[r2SCAN] La2Mg2Ni15 (R-3m): net moment = 0.28 μB/atom
[r2SCAN] HfZrMnRu (P4mm): resistivity times mean free path along worst axis = 12.4 ×10⁻¹⁶ Ω m², spin polarisation of current = 14 %
[r2SCAN+rVV10 shifted to the HSE06 gap] C8H13NO3 (P-1): onset of direct absorption at 1 per μm = 5.71 eV, calculated onset above band gap = 0.18 eV, onset of direct absorption at 10 per μm = 5.91 eV, direct absorption at 589 nm = 0.00 per μm, efficiency of an ideal solar cell 0.5 μm thick by direct absorption = 0.0 %
[HSE06] Mg3MnH7 (P6_3/mmc): calculated least direct gap = 3.49 eV, calculated band gap with spin-orbit coupling = 3.46 eV
[r2SCAN] K3BiO4 (P-1): mean Bader basin volume (K) = 20.2 Å³, mean Bader basin volume (Bi) = 16.3 Å³, mean Bader basin volume (O) = 18.5 Å³
[r2SCAN] SrMg9Pd3 (C2/m): unscreened plasma energy of free electrons = 4.66 eV, least unscreened plasma energy over polarisations = 4.09 eV, lowest plasmon = 10.45 eV, plasmonic quality −ε1/ε2 at 633 nm = 1.8, sunlight absorbed by an opaque piece = 21 %, daylight through a 10 nm film = 41 %
[r2SCAN] AmNbO4 (P2/c): hole mass (at 21° from [101]) = 13 m_e, hole mass (at 19° from [10−1]) = 41 m_e
[r2SCAN] SrIr4P3 (P4/mmm) (remark: metallic, and in good metals electrons carry most of the heat): bulk over shear modulus = 2.21, longitudinal sound speed = 4.41 km/s, transverse sound speed = 2.34 km/s, mean sound speed = 2.62 km/s, Debye temperature = 304 K, minimum lattice thermal conductivity = 0.77 W/(m K)
[r2SCAN] Hf2Zn3In3 (Pmmm): field gradient Vzz (Hf) = -2.86 ×10²¹ V/m², field gradient's asymmetry (Hf) = 0.43, quadrupole coupling size (Hf) = 233 MHz, highest NQR line (Hf) = 49.0 MHz
[r2SCAN+U shifted to the HSE06 gap] Ca4FeGa3O10 (P21/c): refractive index at long wavelengths = 1.89, electronic permittivity = 3.58, refractive index at 589 nm = 1.93, birefringence at long wavelengths = 0.022, birefringence at 589 nm = 0.028, Abbe number = 29
[r2SCAN] BaZnInGa2 (Imm2): field gradient Vzz (Ba) = 4.29 ×10²¹ V/m², field gradient's asymmetry (Ba) = 0.09, quadrupole coupling size (Ba) = 24.5 MHz, highest NQR line (Ba) = 12.2 MHz, field gradient Vzz (Zn) = -1.56 ×10²¹ V/m², field gradient's asymmetry (Zn) = 0.81
[r2SCAN] TiTa4Fe5 (P4/mmm): log moment slope with log volume = 3.04, hydrostatic bulk modulus = 191 GPa
[r2SCAN] MgIr2Ga3 (Cmmm): resistivity times mean free path along worst axis = 15.6 ×10⁻¹⁶ Ω m²
[r2SCAN] Sc2Co3Ru (P6_3/mmc), ruthenium-99 Mössbauer spectra: isomer shift against Ru metal (Ru) = 0.14 mm/s, quadrupole coupling (Ru) = -0.50 mm/s, field gradient Vzz (Ru) = -6.42 ×10²¹ V/m², field gradient's asymmetry (Ru) = 0.00
[HSE06] C10H9ClN2O4 (P21): calculated band gap = 3.24 eV
[r2SCAN+U] Ti3V5O16 (Cm): net moment = 0.21 μB/atom
[r2SCAN] Mg14HfCu (Amm2): states at Fermi level with spin-orbit coupling = 0.39 per eV per atom, cohesive energy with spin-orbit coupling = 2.05 eV/atom
[r2SCAN+rVV10] Sr4Zn3Sb8 (I-42m): field gradient Vzz (Sr) = 1.60 ×10²¹ V/m², field gradient's asymmetry (Sr) = 0.87, quadrupole coupling size (Sr) = 11.8 MHz, highest NQR line (Sr) = 1.84 MHz
[r2SCAN] Y2PdAu3Ge4 (P-4m2): reflectance (450 nm) = 51 %, reflectance (550 nm) = 55 %, reflectance (633 nm) = 56 %, reflectance (650 nm) = 57 %
[r2SCAN] Th2PuP3 (Immm): resistivity times mean free path along worst axis = 42.4 ×10⁻¹⁶ Ω m²
[r2SCAN] YZr2Cu4Ge4 (Immm): mean Bader basin volume (Y) = 15.1 Å³, mean Bader basin volume (Zr) = 14.8 Å³, mean Bader basin volume (Cu) = 13.8 Å³, mean Bader basin volume (Ge) = 19.8 Å³
[r2SCAN] YNiRu2C (P4/mmm): nearest neighbours (Ni–C) = 1.96 Å, nearest neighbours (Ru–C) = 2.08 Å, nearest neighbours (Y–Ru) = 2.86 Å
[r2SCAN] LaSc2Cu2Ga2 (R-3m): permittivity at 633 nm (ε1) = 1.9, permittivity at 633 nm (ε2) = 19
[r2SCAN] Ti4VS8 (R-3m): nearest neighbours (Ti–S) = 2.42 Å, nearest neighbours (V–S) = 2.47 Å